{"compound": "NdOsSi3", "space_group": "I4mm", "method": "r2SCAN", "Nd RMS displacement per axis at 0 K [Å]": 0.034, "Os RMS displacement per axis at 0 K [Å]": 0.027, "Si RMS displacement per axis at 0 K [Å]": 0.052}
{"compound": "cubic NaSbO3", "space_group": "No. 227", "system": "at a temperature of 300 K", "method": "r2SCAN", "lattice component of thermal conductivity (κ_l) [W m-1 K-1]": 3.8, "κ_lat without phonon-isotope scattering [W m-1 K-1]": 3.8, "κ_lat (grain size 100 nm) [W m-1 K-1]": 2.9, "lattice contribution to the thermal diffusivity [mm²/s]": 1.6, "isochoric heat capacity Cv [MJ/(m³ K)]": 2.37, "heat-capacity-weighted anharmonic phonon linewidth as a percentage of frequency": 3.6}
{"compound": "SrGaAlSe4", "space_group": "P4/nbm", "system": "at 600 K", "method": "r2SCAN+rVV10", "third-order force as a percentage of the second-order force for classical thermal displacements": 24, "4ph percentage of the scattering rate of heat-carrying modes": 14, "off-diagonal contribution to lattice thermal conductivity in percent": 11}
{"compound": "GaZnON", "space_group": "No. 26", "system": "at a temperature of 600 K", "method": "r2SCAN", "third-order force as a percentage of the second-order force for classical thermal displacements": 24, "4ph percentage of the scattering rate of heat-carrying modes": 14, "off-diagonal contribution to lattice thermal conductivity in percent": 1}
{"compound": "ZnAs2O4", "space_group": "No. 135", "system": "at a temperature of 300 K", "method": "r2SCAN", "median group velocity v_g of the heat carriers in the direction of maximum thermal conductivity [km s⁻¹]": 2.1, "median relaxation time of heat-carrying phonons along the highest-κ direction [ps]": 5.8}
{"compound": "Zn2SeS", "space_group": "R3m", "system": "holes", "method": "r2SCAN + spin-orbit coupling", "Seebeck coefficient at 900 K and a carrier concentration of 1e+18 cm⁻³ [uV/K]": 659, "Seebeck coefficient at 900 K and a carrier concentration of 1e+19 cm⁻³ [uV/K]": 462, "Seebeck coefficient at 900 K and a carrier concentration of 1e+20 cm⁻³ [uV/K]": 276, "Seebeck coefficient at 900 K and a carrier concentration of 1e+21 cm⁻³ [uV/K]": 130}
{"compound": "MoO3", "space_group": "R3c", "method": "r2SCAN", "Kurtz–Perry effective second-harmonic generation coefficient d_KP [pm/V]": 34.1, "maximum SHG coefficient d for parallel pump and harmonic polarizations [pm/V]": 45.0, "Miller coefficient [pm/V]": 0.452}
{"compound": "zinc indium chromium selenide (ZnInCrSe4)", "space_group": "No. 74", "system": "at a temperature of 300 K", "method": "r2SCAN", "lattice component of thermal conductivity (κ_l) [W m-1 K-1]": 4.6, "κ_lat without phonon-isotope scattering [W m-1 K-1]": 4.7, "κ_lat (grain size 100 nm) [W m-1 K-1]": 2.4, "lattice contribution to the thermal diffusivity [mm²/s]": 2.7, "isochoric heat capacity Cv [MJ/(m³ K)]": 1.72, "heat-capacity-weighted anharmonic phonon linewidth as a percentage of frequency": 1.7}